First-principles data

crystal, symmetry, system, method, remark, cell spin magnetic moment [μB], maximum atom-resolved spin moment [μB]
cubic RbKTiCl6, F-43m, "neutral rubidium self-interstitial, 36-atom host supercell", r2SCAN, -, 1, 0.264
monoclinic Ge4SSe3, Pm, "boron incorporated on the germanium sublattice (site 3 of 4), 1 out of 16", rev-vdW-DF2, doubtful, 0.390, 0.052
orthorhombic SbSeBr (antimony selenide bromide), Pnma, "tellurium incorporated on the bromine sublattice, 1 out of 8", PBEsol, "doubtful: the moment doesn't fit the electron count, so bands are partly filled on this k-mesh", 0.824, 0.227
trigonal Ge5Si, P-3m1, "indium incorporated on the germanium sublattice (site 3 of 5), with 10% indium", LDA, doubtful, 0.118, 0.081